- GaN:La (16.7 cat%), layered hexagonal structure with the layers fixed flat, clamped to the wurtzite phase's (0001) plane at -3% biaxial strain, one quasi-random Ga40La8N48 cell: PBEsol (remark: the same calculation in HSE06 missed its lab check) calculated band gap (counting any defect levels) 0.86 eV
- monolayer HfSe2 on monolayer GaSe in parallel alignment, on sliding from AbbA BcA to AbbA CaB registry, sites lettered from the bottom, anions in capitals, strained to a common lattice: optB86b-vdW (remark: not checked against measurements) a-axis lattice constant 3.751 Å, change in the electrostatic potential jump, upper minus lower vacuum 97.7 mV, switchable 2D sheet polarization (half the size of the change in dipole per area normal to the plane) 0.432 pC/m
- wurtzite CdSe, silicon interstitial: r2SCAN+rVV10 Bader charge of the Si atom in charge state +2 0.77 e, Bader charge of the Si atom in charge state 0 0.42 e
- single gas-phase pair of neutral Kr and Rh atoms, lowest electronic state found, spin-unrestricted: scalar-relativistic r2SCAN N↑ − N↓ at 0.3 Å separation 1, N↑ − N↓ at 0.4 Å separation 1, N↑ − N↓ at 0.45 Å separation 1, N↑ − N↓ at 0.5 Å separation 1, N↑ − N↓ at 0.6 Å separation 1, N↑ − N↓ at 0.7 Å separation 1
- amorphous Pd78Cu6Si16 with one Pd atom replaced by Tl, mean over sites: RPBE on r2SCAN geometries (remark: not checked against measurements; a learned potential made the glass; only 2 sites gave a value; sites were chosen for an easy hop of the host's atom) Em into a neighbouring V_Pd 0.22 eV
- 4H-SiC(0001) slab with one OH adsorbed on each top-layer Si atom, etch step (*C)3Si(OH) + HF(g) → (*C)2SiF(OH) + *CH (HF breaking the Si-C back bond), 0.98 nm² cell: transition-state theory on HSE06-D3(BJ)//r2SCAN+rVV10 with a ωB97M-V cluster correction (remark: r2SCAN+rVV10 missed its lab check on barriers; on the hexagonally stacked one of this polytype's two terraces) log base 10 of the number of barrier crossings per second per open site from the gas at 25 °C and 1 Torr -50.0, log base 10 of the number of barrier crossings per second per open site from the gas at 250 °C and 1 Torr -27.6, log base 10 of the number of barrier crossings per second per open site from the gas at 600 °C and 1 Torr -15.6, log10 of the rate constant in s⁻¹ for passage from the adsorbed state through the TS at 25 °C -46.3, log10 of the rate constant in s⁻¹ for passage from the adsorbed state through the TS at 250 °C -21.1, log10 of the rate constant in s⁻¹ for passage from the adsorbed state through the TS at 600 °C -7.6
- acac* → CH3C(O)CHC(CH2)O* + H* on the Ni(111) surface, acac: acetylacetonate: r2SCAN+rVV10//rev-vdW-DF2 (remark: not checked against measurements) reaction energy for separately adsorbed reactants and products -0.11 eV
- reaction AlH3(N(CH3)3)* → AlH3* + N(CH3)3* on Al-terminated θ-CuAl2(001) precovered with 1.1 dmap per nm², 1.83 nm² cell, dmap: 1-dimethylamino-2-propoxide: r2SCAN+rVV10//rev-vdW-DF2 (remark: the same calculation in rev-vdW-DF2 missed its lab check on clean surfaces' barriers; the surface itself rearranges; no saddle was found on the path) barrier along the proposed path, relative to the adsorbed reactant 0.76 eV, peak energy of the proposed reaction pathway with respect to the gaseous reactant -1.01 eV